Q: What does r²SCAN+rVV10 give for the band of the bend of OH bonded to Si (the lower in wavenumber of 2 such; one mode per cell) at the reacting site after the step O-H* + SiMe2(NMe2)2 → O-SiMe2(NMe2)* + HNMe2 on α-cristobalite SiO2(101) slab bearing 4.9 single silanols (≡Si-OH) per square nanometer of surface (1.6 nm² cell) (remark: not checked against measurements; the product may have lower forms)?
A: The surface-normal component of the infrared intensity per cell is 5.6 km/mol.